| Compound | Case | Functional | Remark | EF − EC [eV] |
|---|---|---|---|---|
| heavily lutetium-doped ZnO (P63mc, 6.25% of the zinc replaced, 2.6×10²¹ dopant atoms/cm³) | periodic dopants in charge state q = 0, undoped lattice parameters from r2SCAN, w/o SOC | LAK on r2SCAN geometries | not checked against measurements | 1.705 |